Computed values

| crystal | symmetry | case | method | result |
|---|---|---|---|---|
| TiAl2Si | #119 | - | TPSS | density of states within about 0.2 eV of the Fermi level 0.230 states/eV per atom; mean Fermi velocity 2.886 10⁵ m/s |
| Ni3In | P63/mmc | - | HISS | density of states within about 0.2 eV of the Fermi level 0.236 states/eV per atom; spin polarisation near the Fermi level -9.92 %; largest spin moment on one atom 0.815 μB |
| MoCuAl4 | #139 | - | DFT-r2SCAN | density of states within about 0.2 eV of the Fermi level 0.147 states/eV per atom; Drude plasma energy (mean over directions) 4.383 eV; Drude plasma energy (in the basal plane) 4.188 eV; Drude plasma energy (along c) 4.749 eV; resistivity times mean free path, ρλ (mean over directions) 24.14 10⁻¹⁶ Ω m²; resistivity times mean free path, ρλ (in the basal plane) 28.66 10⁻¹⁶ Ω m² |
| Lu2IrNi3 | R-3m | on the lattice of Sc2IrNi3 | DFT-r2SCAN | density of states within about 0.2 eV of the Fermi level 0.827 states/eV per atom |